DFT results

Formula  Space group  Case  Method  Electron affinity χ [eV]
rhombohedral ordered In0.6Ga0.4As0.4Sb0.6  R3m, no. 160  (11-20) face, 4.4 Å film  DFT (LDA)  3.91